1. unterminated amorphous InGaZnO4, one impact of a neutral 35 eV Ar atom, incident along the surface normal, impact point 0.1 Å from the centre of the widest gap among the topmost atoms, path 1.13 Å from O at 1.8 Å below the top and 1.83 Å from Zn at 2.4 Å below the top, substrate at 0 K, depths relative to the highest host atom, positive downward: r2SCAN molecular dynamics (remark: one trajectory, not a mean; a learned potential made the glass) kinetic energy of the slab (at 35.4 fs) 10.42 eV, kinetic energy of the slab (at 42.7 fs) 9.58 eV, kinetic energy of the slab (at 65.2 fs) 14.50 eV, kinetic energy of the slab (at 83.4 fs) 18.30 eV, kinetic energy of the slab (at 181.5 fs) 12.75 eV, kinetic energy of the slab (at 261.7 fs) 11.95 eV
2. Si(111), with one H on each top Si atom, after 5.2 exchanges per nm² of H for Cl, one impact of a neutral 50 eV Ar atom, incident along the normal, on a line that passes 1.16 Å from Cl 2.0 Å above the top and 1.16 Å from Si 0.1 Å below the top, slab at 0 K, depths below the host's highest atom, negative above it: r2SCAN molecular dynamics (remark: one trajectory, not a mean) kinetic energy of the slab (at 23.3 fs) 10.23 eV, kinetic energy of the slab (at 28.7 fs) 14.24 eV, kinetic energy of the slab (at 77.5 fs) 20.45 eV, kinetic energy of the slab (at 195.4 fs) 12.02 eV, kinetic energy of the slab (at 332.3 fs) 11.50 eV, kinetic energy of the slab (at 443.6 fs) 9.97 eV
3. amorphous SiO2 with 1.4 free OH groups per nm², one impact of a neutral 50 eV Ar atom, incident at 55° from the normal, on a line that passes 1.36 Å from O 3.6 Å below the top and 1.60 Å from O 4.2 Å below the top, slab at 0 K, depths below the host's highest atom, negative above it: r2SCAN molecular dynamics (remark: the total energy wasn't well conserved; one trajectory, not a mean; a learned potential made the glass) kinetic energy of the slab (at 0.8 fs) 0.00 eV, kinetic energy of the slab (at 5 fs) 0.00 eV, kinetic energy of the slab (at 9.2 fs) 0.01 eV, kinetic energy of the slab (at 13.4 fs) 0.02 eV, kinetic energy of the slab (at 17.6 fs) 0.05 eV, kinetic energy of the slab (at 21.8 fs) 0.08 eV
4. Mo(110)-(2×1)-O, 0.5 ML O in threefold hollow sites, one impact of a neutral 35 eV Ar atom, incident along the normal, on a line that passes 0.97 Å from Mo 0.1 Å below the top and 1.70 Å from Mo at the top, slab at 0 K, depths below the host's highest atom, negative above it: r2SCAN molecular dynamics (remark: one trajectory, not a mean) kinetic energy of the slab (at 1 fs) 0.00 eV, kinetic energy of the slab (at 6 fs) 0.00 eV, kinetic energy of the slab (at 11 fs) 0.00 eV, kinetic energy of the slab (at 16 fs) 0.01 eV, kinetic energy of the slab (at 21.1 fs) 0.19 eV, kinetic energy of the slab (at 25.4 fs) 2.63 eV
5. restructured amorphous Si3N4 with fluorine and NH, one impact of a neutral 15 eV Ar atom, normal incidence, impact parameter 1.77 Å to H (0.7 Å above the top) and 1.30 Å to N (at the top), slab at 0 K, depths below the host's highest atom, negative above it: r2SCAN molecular dynamics (remark: one trajectory, not a mean; a learned potential made the glass) kinetic energy of the slab (at 236.8 fs) 4.58 eV
6. initially bare W(110), after adding 14.2 O per nm², one impact of a neutral 25 eV Ar atom, incident along the normal, aimed at a point 0.1 Å from the highest W atom, on a line that passes 1.59 Å from O 1.2 Å above the top and 1.61 Å from O 1.2 Å above the top, slab at 0 K, depths below the host's highest atom, negative above it: r2SCAN molecular dynamics (remark: one trajectory, not a mean) kinetic energy of the slab (at 44.3 fs) 10.09 eV, kinetic energy of the slab (at 54.9 fs) 6.88 eV, kinetic energy of the slab (at 65.2 fs) 4.29 eV, kinetic energy of the slab (at 75.4 fs) 6.49 eV, kinetic energy of the slab (at 116.7 fs) 5.72 eV, kinetic energy of the slab (at 323.9 fs) 6.54 eV
7. Si0.5Ge0.5(100)-(2×1), with one Cl on each dimer atom, one impact of a neutral 15 eV Ar atom, incident along the normal, aimed at a point 0.1 Å from the middle of the widest gap between the top atoms, on a line that passes 1.85 Å from Ge 1.2 Å below the top and 0.23 Å from Ge 2.5 Å below the top, slab at 0 K, depths below the host's highest atom, negative above it: r2SCAN molecular dynamics (remark: one trajectory, not a mean) kinetic energy of the slab (at 245.1 fs) 2.63 eV, kinetic energy of the slab (at 287.1 fs) 3.81 eV, kinetic energy of the slab (at 371.1 fs) 3.40 eV
8. two-dimensional WSe2 monolayer, one impact of a neutral 35 eV Ar atom, at normal incidence onto a 0 K slab, trajectory passing 0.51 Å from Se at the top and 1.48 Å from W 1.7 Å lower, depths measured from the host's highest atom, positive downward, negative above: r2SCAN molecular dynamics (remark: one trajectory, not a mean) kinetic energy of the slab (at 1 fs) 0.00 eV, kinetic energy of the slab (at 6 fs) 0.00 eV, kinetic energy of the slab (at 11 fs) 0.00 eV, kinetic energy of the slab (at 16.2 fs) 0.13 eV, kinetic energy of the slab (at 23.9 fs) 7.28 eV, kinetic energy of the slab (at 34.7 fs) 15.47 eV
9. bare amorphous Al2O3, one impact of a neutral 5 eV H atom, incident along the normal, on a line that passes 0.79 Å from O 0.6 Å below the top and 0.88 Å from Al 1.2 Å below the top, slab at 0 K, depths below the host's highest atom, negative above it: r2SCAN molecular dynamics (remark: one trajectory, not a mean; a learned potential made the glass) kinetic energy of the slab (at 0.3 fs) 0.00 eV, kinetic energy of the slab (at 2.3 fs) 0.00 eV, kinetic energy of the slab (at 4.3 fs) 0.00 eV, kinetic energy of the slab (at 6.4 fs) 0.02 eV, kinetic energy of the slab (at 9.1 fs) 0.30 eV, kinetic energy of the slab (at 10.1 fs) 0.54 eV
10. substrate-free graphene, one impact of a neutral 5 eV Cl atom, incidence: normal, impact parameters: 1.10 Å and 1.11 Å (two first-layer C atoms), slab temperature: 0 K, depth origin: topmost host atom, positive downward: r2SCAN molecular dynamics (remark: one trajectory, not a mean) kinetic energy of the slab (at 1.3 fs) 0.00 eV, kinetic energy of the slab (at 12.2 fs) 0.00 eV, kinetic energy of the slab (at 24.9 fs) 0.11 eV, kinetic energy of the slab (at 36.4 fs) 1.13 eV, kinetic energy of the slab (at 54.5 fs) 2.86 eV, kinetic energy of the slab (at 80.5 fs) 2.64 eV
11. bare monoclinic HfO2(-111), one impact of a neutral 5 eV Cl atom, incident along the normal, on a line that passes 0.80 Å from O 1.2 Å below the top and 1.59 Å from Hf 1.2 Å below the top, slab at 0 K, depths below the host's highest atom, negative above it: r2SCAN molecular dynamics (remark: the total energy wasn't well conserved; one trajectory, not a mean) kinetic energy of the slab (at 1.3 fs) 0.00 eV, kinetic energy of the slab (at 13.1 fs) 0.01 eV, kinetic energy of the slab (at 24.7 fs) 0.05 eV, kinetic energy of the slab (at 36.2 fs) 0.15 eV, kinetic energy of the slab (at 52.1 fs) 1.08 eV, kinetic energy of the slab (at 59.9 fs) 1.70 eV